First-principles data

Compound, Symmetry, Functional, Average QTAIM charge of Hg [e], Average QTAIM charge of C [e], Average QTAIM charge of N [e], Average QTAIM charge of H [e], Average QTAIM charge of S [e], Average QTAIM charge of Br [e]
C₁₄H₁₀Br₂HgN₄S₂, #15, r²SCAN+rVV10, 0.77, 0.20, -0.99, 0.10, 0.15, -0.49